Calculated properties

tetragonal Mg2SnGeN4 in I-4, tetragonal by PET-MAD-S 1.6 (machine-learned potential) => shear modulus (VRH average) 78.46 GPa, Young's modulus (Voigt–Reuss–Hill average) 198.2 GPa, C11 202.3 GPa, C12 98.31 GPa, C13 115.9 GPa, C33 190.6 GPa
BaNi2Ge2O7 in I4/mmm by rigid-ion Morse (force field) (remark: not the ground state) => shear modulus (VRH average) 94.20 GPa, Young's modulus (Voigt–Reuss–Hill average) 243.5 GPa, C11 270.2 GPa, C12 179.6 GPa, C13 146.2 GPa, C33 276.6 GPa
orthorhombic TaMoN2 in Pmn21, orthorhombic by PET-MAD-S 1.6 (machine-learned potential) => shear modulus (VRH average) 72.03 GPa, Young's modulus (Voigt–Reuss–Hill average) 197.3 GPa, Poisson's ratio (Voigt–Reuss–Hill average) 0.369, polycrystalline longitudinal elastic wave velocity v_l 5.838 km s⁻¹, polycrystalline shear wave velocity 2.656 km s⁻¹, θ_D from the mean sound velocity 385.2 K
MgAg3 in Pmmm by SevenNet-0 (machine-learned potential) => shear modulus (VRH average) 19.95 GPa, Young's modulus (Voigt–Reuss–Hill average) 55.15 GPa, Poisson's ratio (Voigt–Reuss–Hill average) 0.383, polycrystalline longitudinal elastic wave velocity v_l 3.637 km s⁻¹, polycrystalline shear wave velocity 1.586 km s⁻¹, θ_D from the mean sound velocity 202.7 K